chalcopyrite CdSiAs2 in I-42d by DFT-HSE06 => electron band mass 0.08 m₀
RuRhPt$_2$Al$_4$ in P4mm, (110) facet, 4.3-Å-thick slab by DFT-r2SCAN => computed band-gap energy 0.00 eV
SrHN in Cmcm, (110) surface, 12.0 Å film by MACE-MPA-0 (machine-learned potential) => surface formation energy 0.26 J m-2
Ni$_2$Al$_5$ in C2/c, (001) facet, 6.6-Å-thick slab by HSE03 => computed band-gap energy 0.00 eV
Ga$_2$AlB$_2$P$_5$ in Cm by PET-OMAD-S+D3(BJ) (machine-learned potential) => Debye characteristic temperature from elastic data 565.7 K
Au$_5$Zn$_2$Ga$_2$, slab cut parallel to the (001) plane, around 10 Å in thickness, indices relative to the ordered structure's axes by BEEF-vdW => workfunction 4.52 eV
Co3Cu in R-3m by DFT-PBEsol (remark: without LO-TO splitting) => highest Γ-point phonon frequency 291 cm-1
Ir$_4$CuGa$_3$ in I4/mmm, (100) facet, 4.2-Å-thick slab by DFT-r2SCAN => surface formation energy 1.99 J m-2